{"compound": "thermal ALD of Ir on Ir(111) from Ir(EtCp)(chd), then HI, then H2", "system": "doses: 10 Pa for 2 s then 100 Pa for 10 s then 100 Pa for 10 s, with 5 s purges, chd: 1,3-cyclohexadiene", "method": "a mean-field microkinetic model on optB88-vdW//rev-vdW-DF2 (worse than guessing on published processes)", "remark": "this model missed its lab check; the model has no sink for the precursor's carbon, so any that stays limits growth; self-limited growth, with solid C favoured", "net Ir gain per ALD cycle at a substrate temperature of 400 °C [atoms/nm²]": 0.85}